Task: estimate the DFT-HSE06 result for CdPbOCl$_2$(010) surface (P2$_1$/c) (6.0 Å slab).
Answer: CBM depth below vacuum 3.14 eV

Q: What does DFT-PBEsol give for HgCsBrI$_2$(001) surface (P2$_1$/m) (8.2 Å slab)?
A: The CBM depth below vacuum is 3.52 eV.

Task: estimate the DFT-r2SCAN result for CaSrSi(110) surface (F$\bar{4}$3m) (5.2 Å slab).
Answer: CBM depth below vacuum 2.34 eV

Q: What does PBEsol+D3(BJ) give for SrH$_4$N$_2$(001) surface (I4$_1$/amd) (8.2 Å slab)?
A: The CBM depth below vacuum is 1.75 eV.